Compound  Space group  Case  Theory  Result
cubic AsB4P3  P-43m  -  GFN1-xTB (tight binding)  Vickers hardness (empirical estimate) 20.07 GPa; longitudinal speed of sound in a polycrystal 9.697 km/s; transverse speed of sound in a polycrystal 6.097 km/s; elastic Debye temperature 866.7 K
trigonal O6RuSrTe  P312  at p = 20 GPa  PBEsol+DMFT  largest lasting moment of a d shell in the paramagnet 1.690 μB; largest instantaneous moment of a d shell 2.046 μB
triclinic CrO7P2Zn  P1  -  HSE  calculated band gap 3.9 eV
orthorhombic AgCuFr2Se4Ti  C222  -  HISS+SOC  volume 31 Å³/atom
monoclinic HfO4Sn  C2/c  biaxially strained by +1.5% in the (100) plane, cell otherwise fixed  r²SCAN+SOC  energy relative to the unstrained cell 7.471 meV/atom; mean in-plane stress, positive in tension 6.767 GPa
rhombohedral S3Se2TeTi3  R3  +2.4% axial strain in the [0001] direction  r²SCAN+D3(BJ)  lowest optical phonon at the zone centre (negative if imaginary) 101.3 cm⁻¹
tetragonal AgCuHf2  P4mm  -  GGA-PBEsol  elastic constant C13 114.5 GPa; elastic constant C33 180.8 GPa; elastic constant C44 79.72 GPa; Poisson's ratio (Hill average) 0.309; longitudinal speed of sound in a polycrystal 4.148 km/s; transverse speed of sound in a polycrystal 2.180 km/s
rock-salt CsF  Fm-3m  +1.6% uniaxial strain along [001]  WC  hole mass (harmonic mean over directions) 1.846 m_e; energy relative to the unstrained cell 0.686 meV/atom; uniaxial stress, positive in tension 0.579 GPa
SrYAl4  F-43m  +1% biaxial strain in the (110) plane  r²SCAN+SOC  volume 22 Å³/atom
Zr3NbGa2N2  P3m1  -  HISS  density of states within about 0.2 eV of the Fermi level 0.367 states/eV per atom
monoclinic AlKS2  C2  -  GGA-PBEsol  formation energy -1.3 eV/atom
trigonal CCuS2V2  P3m1  -  PET-OMAD-S (machine-learned potential)  elastic constant C44 52.19 GPa; Poisson's ratio (Hill average) 0.319; longitudinal speed of sound in a polycrystal 6.848 km/s; transverse speed of sound in a polycrystal 3.529 km/s; elastic Debye temperature 508.5 K